Computed values

bare C54-TiSi2(001), surface Si atom (bonded to Si and 4 Ti, and to Ti of the adsorbate; level with the adsorbate-free surface's top heavy atom; one of 2 alike) beside intact adsorbed Ti(NMe2)4, coverage 0.64 per nm² / RPBE ΔSCF on r2SCAN+rVV10 geometries (remark: its lab check passed, but had no case like this; the thin slab distorts; the surface is metastable, as it has a lower form; partly dissociated, with a bond stretched by over 18%) / Si 2p3/2 binding energy (referenced to the Fermi level, calibrated to one measured line) 99.08 eV / XPS chemical shift of Si 2p3/2 from the substrate component 0.01 eV
hydroxylated (001) face of anatase-phase TiO2 bearing 4.7 terminal OH groups per square nanometer, Si atom (in Cl5Si2; bonded to 2 Cl and Si, and to O of the surface) of the adsorbed product of the step O-H* + Si2Cl6 → O-Si(SiCl3)Cl2* + HCl (SiCl3 = trichlorosilyl), adsorption density 0.78 nm⁻² / HSE06 ΔSCF on r2SCAN+rVV10 geometries (remark: its lab check passed, but had no case like this; the real surface's full reconstruction is left out; the product may have lower forms) / EB(Si 2p3/2) (adsorbate-free surface E_vac = 0, calibrated to one experimental line) 107.89 eV
adsorbate-free CoSi2(111) cut to expose an intact Si-Co-Si sandwich layer, surface Si atom (bonded to 3 Co and 2 Si, and to Cl of the adsorbate; level with the adsorbate-free surface's top heavy atom; one of 2 alike) beside intact adsorbed GaCl3, adsorption density 0.91 nm⁻² / RPBE ΔSCF on r2SCAN+rVV10 geometries (remark: its lab check passed, but had no case like this; partly dissociated, with a bond stretched by over 18%; at best metastable, as a reacted form is lower) / Si 2p3/2 binding energy (referenced to the Fermi level, calibrated to one measured line) 99.76 eV / XPS chemical shift of Si 2p3/2 from the substrate component 0.26 eV
Si(100)-(2×1) with two Cl atoms per dimer, one at each end, surface Si atom (bonded to 3 Si, and to Si of the adsorbate; 1.9 Å below the adsorbate-free surface's top heavy atom) beside reacted SiF2 (turned into ClF2Si (with Cl from the slab, on Si)), adsorption density 0.85 nm⁻² / PBEsol ΔSCF on r2SCAN+rVV10 geometries (remark: its lab check passed, but had no case like this; other products may be lower) / EB(Si 2p3/2) (adsorbate-free surface E_vac = 0, calibrated to one experimental line) 105.11 eV / XPS chemical shift of Si 2p3/2 from the substrate component 0.11 eV
Al2O3 (amorphous, bare surface), Si atom (bonded to N and 3 C) of intact adsorbed SiMe3(NMe2), adsorption density 0.90 nm⁻² / HSE06 ΔSCF on r2SCAN+rVV10 geometries (remark: its lab check passed, but had no case like this; one small patch, and a learned potential made the glass; at best metastable, as a reacted form is lower) / EB(Si 2p3/2) (adsorbate-free surface E_vac = 0, calibrated to one experimental line) 106.97 eV
bare (0001)-oriented β-Si3N4 surface, surface Si atom (bonded to 3 N, and to O of the adsorbate; 0.3 Å below the adsorbate-free surface's top heavy atom; Si-N 1.70 to 1.76 Å, Si-adsorbate O 1.65 Å) beside intact adsorbed Si(OEt)4, adsorption density 0.67 nm⁻² / r2SCAN ΔSCF on r2SCAN+rVV10 geometries (remark: its lab check passed, but had no case like this; the surface is metastable, as it has a lower form; partly dissociated, with a bond stretched by over 18%) / EB(Si 2p3/2) (adsorbate-free surface E_vac = 0, calibrated to one experimental line) 107.78 eV / XPS chemical shift of Si 2p3/2 from the substrate component 0.97 eV / initial-state term of ΔEB(Si 2p3/2) relative to the substrate line 0.85 eV / final-state (screening) contribution to the Si 2p3/2 binding energy shift from the substrate line 0.12 eV
bare (010) surface of NiSi (space group Pnma, b < a and b < c), surface Si atom (bonded to 4 Ni and Si, and to N of the adsorbate; 0.2 Å above the adsorbate-free surface's top heavy atom) beside reacted SiMe3(NHSiMe3) (split into C3H9Si (on Si) and C3H10NSi (on Si)), adsorption density 0.44 nm⁻² / r2SCAN ΔSCF on r2SCAN+rVV10 geometries (remark: its lab check passed, but had no case like this; the thin slab distorts; the surface is metastable, as it has a lower form; other products may be lower) / Si 2p3/2 binding energy (referenced to the Fermi level, calibrated to one measured line) 99.57 eV / XPS chemical shift of Si 2p3/2 from the substrate component 0.01 eV / initial-state term of ΔEB(Si 2p3/2) relative to the substrate line -0.20 eV / final-state (screening) contribution to the Si 2p3/2 binding energy shift from the substrate line 0.21 eV
α-cristobalite SiO2(101) bearing 4.9 Si-H bonds per nm², surface Si atom (bonded to H and 2 O, and to O of the adsorbate; 0.4 Å above the adsorbate-free surface's top heavy atom) beside adsorbed atomic O, adsorption density 0.61 nm⁻² / PBEsol ΔSCF on r2SCAN+rVV10 geometries (remark: its lab check passed, but had no case like this; at best metastable, as a reacted form is lower; a bond of the surface opens) / EB(Si 2p3/2) (adsorbate-free surface E_vac = 0, calibrated to one experimental line) 107.86 eV / XPS chemical shift of Si 2p3/2 from the substrate component -0.28 eV
clean p(2×2)-reconstructed Si0.5Ge0.5(100) surface with asymmetric dimers, surface Si atom (bonded to 3 Ge, and to C of the adsorbate; 0.4 Å below the adsorbate-free surface's top heavy atom) beside reacted InMe3 (split into CH3In (on Ge and Si), CH3 (on Ge) and CH3 (on Si)), adsorption density 0.82 nm⁻² / HSE06 ΔSCF on r2SCAN+rVV10 geometries (remark: its lab check passed, but had no case like this; one random arrangement of the alloy; other products may be lower) / EB(Si 2p3/2) (adsorbate-free surface E_vac = 0, calibrated to one experimental line) 104.35 eV / XPS chemical shift of Si 2p3/2 from the substrate component 0.12 eV
amorphous Si2N2O with 1.7 NH2, 3.4 OH and 3.4 NH per nm², surface Si atom (bonded to O and N, and to 2 O of the adsorbate; 1.6 Å below the adsorbate-free surface's top heavy atom) beside reacted RuO4 (turned into H2NO4Ru (with NH2 from the slab, on Si)), coverage 0.85 per nm² / PBEsol ΔSCF on r2SCAN+rVV10 geometries (remark: its lab check passed, but had no case like this; one small patch, and a learned potential made the glass; the surface is metastable, as it has a lower form; other products may be lower; less sure, as electrons probably drifted into a level that the hole pulls down) / EB(Si 2p3/2) (adsorbate-free surface E_vac = 0, calibrated to one experimental line) 106.82 eV / XPS chemical shift of Si 2p3/2 from the substrate component 0.36 eV
pristine In0.5Ga0.5As (110) facet, Si atom (in H2ISi; bonded to 2 H and I, and to As of the surface) of reacted SiH2I2 (split into H2ISi (on As) and I (on In)), adsorption density 0.69 nm⁻² / HSE06 ΔSCF on r2SCAN+rVV10 geometries (remark: its lab check passed, but had no case like this; the alloy is an ordered stand-in; other products may be lower) / EB(Si 2p3/2) (adsorbate-free surface E_vac = 0, calibrated to one experimental line) 106.04 eV
adsorbate-free Cu (111) facet, Si atom (in C3H9Si; bonded to 3 C, and to 3 Cu of the surface) of the adsorbed product of the step SiHMe3 → SiMe3* + H*, adsorption density 1.14 nm⁻² / RPBE ΔSCF on r2SCAN+rVV10 geometries (remark: its lab check passed, but had no case like this; the product may have lower forms) / Si 2p3/2 binding energy (referenced to the Fermi level, calibrated to one measured line) 99.58 eV
adsorbate-free Ir (111) facet, Si atom (in C8H20N2Si; bonded to 2 N, and to 2 Ir of the surface) of reacted SiH2(NHtBu)2 (split into C8H20N2Si (on Ir) and 2 × H (on Ir)), adsorption density 0.63 nm⁻² / r2SCAN ΔSCF on r2SCAN+rVV10 geometries (remark: its lab check passed, but had no case like this; other products may be lower) / Si 2p3/2 binding energy (referenced to the Fermi level, calibrated to one measured line) 99.91 eV
amorphous HfO2 surface with F at an areal density of 6.7 atoms/nm², Si atom (in Cl3Si; bonded to 3 Cl, and to O of the surface) of reacted SiCl4 (split into Cl3Si (on O) and Cl (on Hf)), adsorption density 0.84 nm⁻² / HSE06 ΔSCF on r2SCAN+rVV10 geometries (remark: its lab check passed, but had no case like this; one small patch, and a learned potential made the glass; the surface is metastable, as it has a lower form; other products may be lower) / EB(Si 2p3/2) (adsorbate-free surface E_vac = 0, calibrated to one experimental line) 109.10 eV
AlN(0001) with three OH and one H2O per four outermost Al atoms, one on each, Si atom (bonded to 4 Cl, and to O of the surface) of intact adsorbed SiCl4, adsorption density 1.00 nm⁻² / HSE06 ΔSCF on r2SCAN+rVV10 geometries (remark: its lab check passed, but had no case like this; the slab has an unscreened polarization field; the surface is metastable, as it has a lower form; partly dissociated, with a bond stretched by over 18%; the slab's own field lowers the top's lines by roughly 0.55 eV against the substrate's; a bond of the surface opens) / EB(Si 2p3/2) (adsorbate-free surface E_vac = 0, calibrated to one experimental line) 108.09 eV
TiN(111) slab capped by a complete layer of NH in place of the next N plane, Si atom (in C4H13N2Si; bonded to H and 2 N, and to N of the surface) of the adsorbed product of the step N-H* + SiH(NMe2)3 → N-SiH(NMe2)2* + HNMe2, adsorption density 1.08 nm⁻² / r2SCAN ΔSCF on r2SCAN+rVV10 geometries (remark: its lab check passed, but had no case like this; an idealized termination; the product may have lower forms; the hole is probably overscreened in this small cell) / Si 2p3/2 binding energy (referenced to the Fermi level, calibrated to one measured line) 101.54 eV
pristine Cu2O (111) facet, Si atom (bonded to 2 N and 2 C) of intact adsorbed SiMe2(NMe2)2, adsorption density 0.81 nm⁻² / r2SCAN ΔSCF on r2SCAN+rVV10 geometries (remark: its lab check passed, but had no case like this; another termination may be more stable; the surface is metastable, as it has a lower form) / EB(Si 2p3/2) (adsorbate-free surface E_vac = 0, calibrated to one experimental line) 106.65 eV
adsorbate-free Pd (111) facet, Si atom (in Cl3Si; bonded to 3 Cl, and to 3 Pd of the surface) of reacted SiHCl3 (split into Cl3Si (on Pd) and H (on Pd)), adsorption density 0.95 nm⁻² / PBEsol ΔSCF on r2SCAN+rVV10 geometries (remark: its lab check passed, but had no case like this; other products may be lower) / Si 2p3/2 binding energy (referenced to the Fermi level, calibrated to one measured line) 101.05 eV
adsorbate-free Rh (111) facet, Si atom (bonded to 2 C and 2 Cl) of intact adsorbed SiMe2Cl2, adsorption density 1.01 nm⁻² / PBEsol ΔSCF on r2SCAN+rVV10 geometries (remark: its lab check passed, but had no case like this; at best metastable, as a reacted form is lower) / Si 2p3/2 binding energy (referenced to the Fermi level, calibrated to one measured line) 101.99 eV
adsorbate-free Mo (110) facet, Si atom (in C2H6FSi; bonded to F and 2 C, and to 2 Mo of the surface) of reacted SiMe3F (split into C2H6FSi (on Mo) and CH3 (on Mo)), adsorption density 0.89 nm⁻² / RPBE ΔSCF on r2SCAN+rVV10 geometries (remark: its lab check passed, but had no case like this; other products may be lower) / Si 2p3/2 binding energy (referenced to the Fermi level, calibrated to one measured line) 100.58 eV
adsorbate-free Al (111) facet, Si atom (bonded to H and 3 Cl, and to Al of the surface) of intact adsorbed SiHCl3, adsorption density 0.91 nm⁻² / PBEsol ΔSCF on r2SCAN+rVV10 geometries (remark: its lab check passed, but had no case like this; partly dissociated, with a bond stretched by over 18%; at best metastable, as a reacted form is lower) / Si 2p3/2 binding energy (referenced to the Fermi level, calibrated to one measured line) 100.93 eV
bare W(110), Si atom (bonded to N and 3 C) of intact adsorbed trimethyl(pyrrolidino)silane, coverage 0.88 per nm² / r2SCAN ΔSCF on r2SCAN+rVV10 geometries (remark: its lab check passed, but had no case like this; the hole is probably overscreened in this small cell) / Si 2p3/2 binding energy (referenced to the Fermi level, calibrated to one measured line) 101.26 eV
adsorbate-free Ru (0001) facet, Si atom (bonded to 3 O and C) of intact adsorbed (3-aminopropyl)triethoxysilane, adsorption density 0.63 nm⁻² / RPBE ΔSCF on r2SCAN+rVV10 geometries (remark: its lab check passed, but had no case like this) / Si 2p3/2 binding energy (referenced to the Fermi level, calibrated to one measured line) 102.56 eV